Within r²SCAN+rVV10, amorphous Si-Li-B-O (cation ratio Si:Li:B = 81:12:7) (remark: a learned potential made the glass) is found to have a material density of 2.248 g/cc, an elastic modulus (E) of 64.4 GPa, an average cation coordination number of 3.89, an average bond length of 1.650 Å and a formation energy relative to the pure elements of -2.90 eV/atom.
Within r²SCAN, amorphous Ge31Sb19Te28Se22 (remark: a learned potential made the glass) is found to have a low-frequency dielectric constant of 31.5.
amorphous zirconium lanthanum silicon oxide (Zr$_{0.58}$La$_{0.3}$Si$_{0.12}$O$_{1.85}$) was studied in r²SCAN+rVV10 (remark: a learned potential made the glass), where its material density equals 5.434 g/cc, its elastic modulus (E) equals 113 GPa, its average cation coordination number equals 6.35, its average bond length equals 2.211 Å and its formation energy relative to the pure elements equals -3.63 eV/atom.
Within r²SCAN with HSE06's shift, amorphous Sn50Ga30In20 oxide (remark: a learned potential made the glass) is found to have a refractive index at a wavelength of 633 nm of 2.045.
Within r²SCAN with HSE06's shift, amorphous Ti59W22Bi19 oxide (remark: a learned potential made the glass) is found to have a calculated Tauc band gap of 3.70 eV and a refractive index at a wavelength of 633 nm of 2.341.
Within r²SCAN with HSE06's shift, amorphous Ge-Te-Sn (44 at.% Te and 6 at.% Sn, balance Ge) (remark: a learned potential made the glass) is found to have a refractive index at a wavelength of 1550 nm of 4.876.
Within r²SCAN, amorphous Se-Te-As (31 at.% Te and 29 at.% As, balance Se) (remark: a learned potential made the glass) is found to have a low-frequency dielectric constant of 16.0.
amorphous Ga41Sn38Zn21 oxide was studied in r²SCAN+rVV10 (remark: a learned potential made the glass), where its material density equals 5.949 g/cc, its elastic modulus (E) equals 120 GPa, its average cation coordination number equals 5.08, its average bond length equals 1.991 Å and its formation energy relative to the pure elements equals -1.82 eV/atom.
amorphous Te-As-Se-Ge (27 at.% As, 11.7 at.% Se and 8 at.% Ge, balance Te) was studied in r²SCAN+D3 (remark: a learned potential made the glass), where its energy of formation (E$_{form}$) equals 0.0648 eV/atom.
Within r²SCAN, amorphous hafnium aluminum silicon oxide (Hf$_{0.65}$Al$_{0.27}$Si$_{0.08}$O$_{1.865}$) (remark: a learned potential made the glass) is found to have a low-frequency dielectric constant of 14.2.
amorphous Al$_{17.6}$Hf$_{9.6}$Si$_{8.4}$Y$_{4.4}$O$_{42}$N$_{18}$ was studied in r²SCAN (remark: a learned potential made the glass), where its low-frequency dielectric constant equals 13.0.
Within a learned potential, amorphous Ge20Sb13Te67 is found to have a mass density ρ$_{m}$ of 5.599 g/cc, an atom density of 29.11 atoms/nm³ and a ⟨r⟩ of 2.834.
amorphous Hf54Zr26Al15La5 oxide was studied in r²SCAN with HSE06's shift (remark: a learned potential made the glass), where its calculated Tauc band gap equals 5.38 eV and its refractive index at a wavelength of 633 nm equals 2.071.
Within r²SCAN+D3, amorphous Se-Ge-S (31 at.% Ge and 11 at.% S, balance Se) (remark: a learned potential made the glass) is found to have an energy of formation (E$_{form}$) of -0.183 eV/atom.
Within HSE, amorphous Al54Ta37Si9 oxide (remark: a learned potential made the glass) is found to have a calculated E$_{g}$ (with band tails) of 4.96 eV.
Within a learned potential, amorphous silicon magnesium oxide (Si$_{0.67}$Mg$_{0.33}$O$_{1.67}$) is found to have a mass density ρ$_{m}$ of 2.438 g/cc, an atom density of 73.20 atoms/nm³ and an average cation coordination number of 4.214.
amorphous tantalum yttrium silicon oxide (Ta$_{0.59}$Y$_{0.35}$Si$_{0.06}$O$_{2.12}$) was studied in r²SCAN (remark: a learned potential made the glass), where its low-frequency dielectric constant equals 18.3.
amorphous silicon aluminum zinc lanthanum oxide (Si$_{0.47}$Al$_{0.25}$Zn$_{0.16}$La$_{0.12}$O$_{1.655}$) was studied in r²SCAN+rVV10 (remark: a learned potential made the glass), where its material density equals 3.425 g/cc, its elastic modulus (E) equals 82.9 GPa, its average cation coordination number equals 4.44, its average bond length equals 1.884 Å and its formation energy relative to the pure elements equals -2.97 eV/atom.
amorphous Se-Sb-Ge (40 at.% Sb and 13 at.% Ge, balance Se) was studied in r²SCAN with HSE06's shift (remark: a learned potential made the glass), where its refractive index at a wavelength of 1550 nm equals 4.096.
amorphous Se-Ge-Te (37 at.% Ge and 23.9 at.% Te, balance Se) was studied in HSE (remark: a learned potential made the glass), where its calculated E$_{g}$ (without band tails) equals 1.61 eV.
amorphous Si$_{22.7}$Y$_{14.5}$O$_{54}$N$_{8.8}$ was studied in r²SCAN (remark: a learned potential made the glass), where its low-frequency dielectric constant equals 10.9.
Within r²SCAN+D3, amorphous Se-As-Ge (24 at.% As and 24 at.% Ge, balance Se) (remark: a learned potential made the glass) is found to have an energy of formation (E$_{form}$) of -0.0970 eV/atom.
Within r²SCAN, amorphous Hf$_{23.8}$Al$_{7.9}$Zr$_{5.5}$Si$_{2.4}$O$_{30.8}$N$_{29.6}$ (remark: a learned potential made the glass) is found to have a low-frequency dielectric constant of 21.0.
Within r²SCAN, amorphous tantalum aluminum zirconium oxide (Ta$_{0.45}$Al$_{0.3}$Zr$_{0.25}$O$_{2.075}$) (remark: a learned potential made the glass) is found to have a low-frequency dielectric constant of 16.1.
amorphous scandium hafnium lanthanum oxide (Sc$_{0.49}$Hf$_{0.36}$La$_{0.15}$O$_{1.68}$) was studied in r²SCAN+rVV10 (remark: a learned potential made the glass), where its material density equals 6.379 g/cc, its elastic modulus (E) equals 133 GPa, its average cation coordination number equals 6.16, its average bond length equals 2.168 Å and its formation energy relative to the pure elements equals -3.77 eV/atom.
Within r²SCAN, amorphous La-Zr-O (cation ratio La:Zr = 94:6) (remark: a learned potential made the glass) is found to have a low-frequency dielectric constant of 25.7.
a-MgO–SiO2–Ta2O5 (56.5 mol% MgO, 38.7 mol% SiO2, 4.7 mol% Ta2O5) was studied in r²SCAN (remark: a learned potential made the glass), where its energy of formation (E$_{form}$) equals -2.933 eV/atom.
amorphous Te-Ge-Si (32 at.% Ge and 24 at.% Si, balance Te) was studied in r²SCAN (remark: a learned potential made the glass), where its low-frequency dielectric constant equals 17.7.
Within r²SCAN with HSE06's shift, amorphous Zn32Al31In28Sn9 oxide (remark: a learned potential made the glass) is found to have a refractive index at a wavelength of 633 nm of 1.915.
Within r²SCAN+rVV10, amorphous B:H (20 at.% H, 1.372 g/cm3) (remark: a learned potential made the glass) is found to have an elastic modulus (E) of 87.5 GPa, a ⟨CN⟩ of 5.83, an average bond length of 1.787 Å, a formation energy relative to the pure elements of 0.197 eV/atom and a pressure P of -2.2 GPa.
amorphous tin indium germanium oxide (Sn$_{0.43}$In$_{0.36}$Ge$_{0.21}$O$_{1.82}$) was studied in r²SCAN with HSE06's shift (remark: a learned potential made the glass), where its calculated Tauc band gap equals 2.30 eV and its refractive index at a wavelength of 633 nm equals 2.042.
Within r²SCAN with HSE06's shift, amorphous Hf48Y35Al11Ti6 oxide (remark: a learned potential made the glass) is found to have a calculated Tauc band gap of 4.64 eV and a refractive index at a wavelength of 633 nm of 2.028.